DFT results

We ran PET-OMat-S (machine-learned potential) on monoclinic FeCo6Ni in #6 and found that its mean atomic volume is 11 Å³/atom.

When tetragonal ThSbTe in #129 is calculated with r2SCAN+SOC, the density of electronic states g(E) within roughly 0.2 eV on either side of the Fermi level is 0.413 states/eV per atom.